First-principles data

MgInBr3 in Pnma | r²SCAN+rVV10 | shear modulus: 12 GPa | Young's modulus: 30 GPa
SnZnAg2Te2S2 in Fmm2 | HSEsol (remark: without LO-TO splitting) | top optical phonon: 310 cm-1
Al2ZnCsAs3 in P4_2/mmc, temperature: 300 | Boltzmann equation in PET-MAD, on a structure that the potential relaxed and DFT didn't | mean lattice thermal conductivity at 300 K by the Boltzmann equation in a learned potential: 5.77 W/(m K) | lattice thermal conductivity in its best direction at 300 K by the Boltzmann equation in a learned potential: 6.03 W/(m K) | lattice thermal conductivity in its worst direction at 300 K by the Boltzmann equation in a learned potential: 5.64 W/(m K) | ratio of the best direction's lattice thermal conductivity to the worst's at 300 K by the Boltzmann equation in a learned potential: 1.07 | mean lattice thermal conductivity with one isotope of each element at 300 K by the Boltzmann equation in a learned potential: 5.81 W/(m K) | mean width of the phonons, as a share of their frequency, at 300 K by the Boltzmann equation in a learned potential: 1.05 %
Al4Ir3Os in Im-3m, spin-orbit: if heavy | derived from the Boltzmann equation for a metal (on r²SCAN's electron-phonon coupling, with PBEsol's spin-orbit correction) | thermal conductivity of the electrons at 300 K: 312 W/(m K)
AgBa8P5 in P222_1 | r²SCAN+rVV10 | calculated band gap: 0.9 eV
Sc3Al8Ge in Pmmm, (113) surface | r2SCAN | work function: 4.3 eV
FeSrBa4Sb2O12 in Aea2 | r²SCAN+U | calculated band gap: 1.0 eV
Rh2GaFe2LiO8 in P4_32_12, temperature: 300, grain: 50 | Boltzmann equation in r²SCAN+U | mean width of the phonons, as a share of their frequency, at 300 K by the Boltzmann equation in r2SCAN+U: 1.10 % | share of the lattice thermal conductivity that is tunnelling between modes at 300 K by the Boltzmann equation in r2SCAN+U: 2.21 %
CuPdTe2 in P-3m1 | PBEsol | volume: 20 Å³/atom
NbCs3Te4 (111) surface in Pnma | r²SCAN+rVV10 | surface energy: 0.2 J/m2
NiFeZr2Sb2 in I-42d | HSEsol | density: 8.22 g/cm³ | energy above competing phases: 67 meV/atom
Cd3Mg5Ag2I18 (201) surface in C2 | r²SCAN+rVV10 (remark: perhaps lowered by a distortion) | surface energy: 0.2 J/m2
TiTa4N6 in P6322, (11-22) surface | PBEsol | work function: 4.2 eV
Re2GeSi (20-21) surface in P-6m2 | r2SCAN | surface energy: 2.2 J/m2
In2SiCl6 in Fm-3m | perturbation theory for phonon-assisted absorption (PBEsol, moved to HSE06's band edges) | phonon-assisted absorption coefficient just above the gap: 73.9 per cm | phonon-assisted absorption coefficient 0.2 eV above the gap at 10 K: 20.9 per cm
TlKTe in Pnma | r²SCAN+rVV10 | shear modulus: 5 GPa | Young's modulus: 13 GPa